| Formula | Space group | Case | Functional | Remark | Result |
|---|---|---|---|---|---|
| Ca5V2O10 | P21/c | - | r²SCAN+U | - | calculated lowest direct bandgap 2.15 eV |
| Pd3Pb3Bi4 | P4/m | - | DFT (r2SCAN) | - | enthalpy of formation -0.18 eV/atom |
| Mo3NbO11 | R3m | - | DFT (r2SCAN) | the magnetic order is undecided | net magnetic moment μ 0.07 μB/atom |
| AlGa3Cu4Te8 | P-4 | H interstitial defect | r²SCAN+rVV10, against HSE06's band edges | - | depth of the donor charge transition level from the CBM 1.04 eV; acceptor level position above E_v 0.47 eV; energy separation between the deepest defect level and the nearest band edge 0.47 eV; defect formation energy of interstitial hydrogen in the +1 charge state for E_F at the top of the valence band 1.51 eV |
| NiCu2Si | Cmce | (2 1 0) slab, NM calculation | DFT (r2SCAN) | - | surface energy 1.48 J/m^2 |
| gamma-MoC | P-6m2 | - | DFT (r2SCAN) | - | phonon-limited resistivity at room temperature along the most conductive direction (r2SCAN) 7.80 micro-ohm cm; ratio of the largest to the smallest principal resistivity calculated with r2SCAN 1.30; r2SCAN electron-phonon resistivity at 77 K in the Ziman approximation 0.33 micro-ohm cm; temperature coefficient of the phonon-limited resistivity at room temperature in r2SCAN 0.542 % per K; electron transport lifetime τ_tr at room temperature (Drude model, r2SCAN) 33.3 fs; ħω_p (r²SCAN) 4.17 eV |
| Mo2AlC MAX phase | P63/mmc | dilute Cu solute | DFT (r2SCAN) | - | solution energy of Cu 0.31 eV; solution energy of Cu at the solubility limit 0.59 eV; misfit volume of Cu -2.7 Å³; enthalpy of solution at saturation relative to that from the pure element 0.28 eV |
| CoMn7O8 | F-43m | - | DFT (r2SCAN) | - | elastic shear modulus 25 GPa; Young's modulus (Y) 71 GPa |
| Mo2KO4F5 | P21/m | - | HSE06+D3 | - | calculated bandgap 4.49 eV |
| GdSrSiN3 | Cmce | - | DFT (r2SCAN) | - | calculated bandgap 2.41 eV |
| W10Ti3C13 | P-6 | (13-40) slab | DFT (r2SCAN) | - | surface energy 3.00 J/m^2 |
| Ta7Te4Se9 | R3 | - | r²SCAN+rVV10 | - | enthalpy of formation -0.76 eV/atom |
| ThSc8La7O24 | Pm | - | DFT (r2SCAN) | - | elastic shear modulus 81 GPa; Young's modulus (Y) 209 GPa |
| MgGe3O7 | P-1 | (0 1 0) slab | DFT (r2SCAN) | - | ionization potential (IP) 7.91 eV |
| Ba3SnP8F48 | Cm | - | HSE06+D3 | - | net magnetic moment μ 0.00 μB/atom |
| Pd3S | Cmcm | neutral vacancy on the S sublattice | DFT (r2SCAN) | - | total magnetic moment change ΔM upon vacancy formation 0.00 μB |